Simulation summary

crystal; functional; remark; adsorption energy from the free atom (negative if bound) [eV]
adsorbed Au monomer on Al(111) stretched biaxially by 1.5%; DFT-PBEsol; the same calculation in r2SCAN+rVV10 missed its lab check on metal adatoms; -3.849
single Mo atom adsorbed on the Ru(0001) surface at 1/4 ML I coverage; RPBE; "the same calculation in r2SCAN+rVV10 missed its lab check on metal adatoms; the added element's arrangement is assumed"; -4.279
Fe_1 on W(110); r2SCAN+rVV10; this method missed its lab check on metal adatoms; -4.561
lone Pb adatom on F/Si(111) with every first-layer Si atom bearing one F; HSE06+D3(BJ)//r2SCAN+rVV10; "the same calculation in r2SCAN+rVV10 missed its lab check on metal adatoms; the adatom is metastable, as it's lower once it enters or rearranges the surface; an idealized termination"; -1.123
a single Al adatom on bare rutile TiO2(110); HSE06+D3(BJ)//r2SCAN+rVV10; "the same calculation in r2SCAN+rVV10 missed its lab check on metal adatoms; the adatom is metastable, as it's lower once it enters or rearranges the surface; the program warned about an electronic state; may depend on the cell and k-mesh; depends on the slab's thickness"; -3.383
a single Al adatom on Cu(110) under 3% of biaxial compression; r2SCAN+rVV10; "this method missed its lab check on metal adatoms; the adatom is metastable, as it's lower once it enters or rearranges the surface"; -4.165
individual manganese atom adsorbed on the (111) surface of iridium under an equibiaxial compressive strain of 1.5%; RPBE; the same calculation in r2SCAN+rVV10 missed its lab check on metal adatoms; -3.227
a single W adatom on Pt(111) with a quarter monolayer of S; RPBE; "the same calculation in r2SCAN+rVV10 missed its lab check on metal adatoms; the added element's arrangement is assumed"; -6.206
F_1 on Au(100); RPBE; not checked against measurements; -2.800
a single Pb adatom on Ti(0001); r2SCAN+rVV10; this method missed its lab check on metal adatoms; -4.046
single Ni adatom on monolayer MoSe2; r2SCAN+rVV10; this method missed its lab check on metal adatoms; -2.840
Fe_1 on Mg(0001); DFT-PBEsol; the same calculation in r2SCAN+rVV10 missed its lab check on metal adatoms; -2.505